First-principles data

Rh_i in 4H-SiC (4H polytype, charge +1, spin 1, about C3v symmetry, nucleus: Si with 4 C at 1.79 to 2.04 Å and 1 Rh at 2.17 Å, 2.17 Å from the atom with the most spin, mean of 3 alike) was studied in HSE06 (remark: the ground state is unsure; the isotropic part lacks core polarization), where its ²⁹Si A-tensor principal component of least magnitude equals -0.22 MHz, its ²⁹Si principal hyperfine coupling constant (intermediate in magnitude) equals 0.49 MHz and its largest-magnitude principal value of the ²⁹Si hyperfine tensor equals 6.78 MHz.
La_Hf in hafnon (HfSiO4) (charge 0, spin 1/2, about C1 symmetry, nucleus: Si with 4 O at 1.61 to 1.66 Å, 2.85 Å from the atom with the most spin) was studied in HSE06 (remark: the defect's images may have set the spin's place; the isotropic part lacks core polarization), where its ²⁹Si A-tensor principal component of least magnitude equals 11.5 MHz, its ²⁹Si principal hyperfine coupling constant (intermediate in magnitude) equals 12.9 MHz and its largest-magnitude principal value of the ²⁹Si hyperfine tensor equals 13.3 MHz.
Pd on Si's site in β-Si3N4 in P63/m (charge 0, spin 1, about C1 symmetry, nucleus: Si with 4 N at 1.68 to 1.74 Å, 3.07 Å from the atom with the most spin) was studied in HSE06 (remark: the ground state is unsure; the isotropic part lacks core polarization), where its ²⁹Si A-tensor principal component of least magnitude equals 1.54 MHz, its ²⁹Si principal hyperfine coupling constant (intermediate in magnitude) equals 2.71 MHz and its largest-magnitude principal value of the ²⁹Si hyperfine tensor equals 3.60 MHz.
Te_Si–Ga_Si in c-Si (charge 0, spin 1/2, about C3v symmetry, nucleus: Si with 4 Si at 2.35 to 2.36 Å, 5.77 Å from the atom with the most spin, mean of 6 alike) was studied in HSE06 (remark: the cell is far too small for this state; sensitive to the k-mesh; the isotropic part lacks core polarization), where its ²⁹Si A-tensor principal component of least magnitude equals -21.0 MHz, its ²⁹Si principal hyperfine coupling constant (intermediate in magnitude) equals -21.1 MHz and its largest-magnitude principal value of the ²⁹Si hyperfine tensor equals -22.0 MHz.